DFT results

Formula; Space group; System; Functional; Remark; Theoretical bandgap energy [eV]
Rh5Pt; P4/mmm; on the lattice of Pd5Pt; HSEsol; doubtful: it relaxed to a cell whose proportions differ from the given one's by over 8%; 0.0
CuHg2GaTe3S; Cm; +2.4% biaxial strain in the (001) plane; r²SCAN; doubtful: so small a gap may close between the k-points; 0.1